DFT results

We ran r2SCAN on NaH3Se2O6 (No. 14) and found that its stiffness matrix element C46 is 0.4 GPa.

We ran r2SCAN on TiAu5Zn4 (Pmmm) and found that its 3d-projected electron count per Ti site in the occupied bands is 2.9, its DOS-weighted average of E − EF over occupied Ti 3d states is -1.88 eV, its 5d-projected electron count per Au site in the occupied bands is 9.7, its DOS-weighted average of E − EF over occupied Au 5d states is -5.14 eV, its 3d-projected electron count per Zn site in the occupied bands is 10 and its DOS-weighted average of E − EF over occupied Zn 3d states is -7.89 eV.

We ran HSE06 on CsNp2O7 (No. 10) and found that its largest absolute integrated magnetization in any Np atomic sphere is 0.85 Bohr magnetons.

When La3Ni2PdSn3 (No. 189) is calculated with r2SCAN, the product of resistivity and electron mean free path along the least favourable axis is 77.0 ×10⁻¹⁶ Ω m².

We ran r2SCAN on TaPt6Al (No. 123) and found that its ε2^inter(0.5 eV) is 15, its ε2^inter(0.75 eV) is 27, its ε2^inter(1 eV) is 30, its ε2^inter(1.25 eV) is 29, its ε2^inter(1.5 eV) is 30 and its ε2^inter(2 eV) is 32.

We ran r2SCAN on SrHfO3 (No. 74) and found that its me* along a is 0.42 mₑ, its me* along c is 0.48 mₑ and its electron effective mass along the b axis is 2.3 mₑ.

When Pd2Ge (Pnma) is calculated with r2SCAN, the 400–700 nm absorption cross section per volume of a sphere in water in the small-particle limit is 16 μm²/μm³ and the 700–1350 nm absorption cross section per volume of a sphere in water in the small-particle limit is 5.2 μm²/μm³.

When ThSbSe (No. 129) is calculated with r²SCAN+rVV10, the 6d-projected electron count per Th site in the occupied bands is 2.5, the 5f-projected electron count per Th site in the occupied bands is 0.7, the DOS-weighted average of E − EF over occupied Th 5f states is -2.35 eV, the 5s-projected electron count per Sb site in the occupied bands is 1.6, the DOS-weighted average of E − EF over occupied Sb 5s states is -9.97 eV and the 5p-projected electron count per Sb site in the occupied bands is 3.3.

When ZrNi2 (No. 63) is calculated with r2SCAN, the ⟨V_Bader⟩(Zr) is 13.6 Å³ and the ⟨V_Bader⟩(Ni) is 14.4 Å³.

When Ti2FeCoRh2Al2 (No. 115) is calculated with r2SCAN, the EFG Vzz (Ti) is -0.31 ×10²¹ V/m², the EFG asymmetry (Ti) is 1, the Ti quadrupolar coupling constant CQ (absolute value) is 1.83 MHz, the frequency of the uppermost Ti NQR line is 0.350 MHz, the EFG Vzz (Fe) is -0.37 ×10²¹ V/m² and the EFG asymmetry (Fe) is 0.00.

When K3Ca2SbO6 (No. 12) is calculated with HSE06, the calculated band gap Eg is 4.5 eV.

We ran r2SCAN on VW6Cr (No. 65) and found that its Cr quadrupolar coupling constant CQ (absolute value) is 1.69 MHz and its frequency of the uppermost Cr NQR line is 0.879 MHz.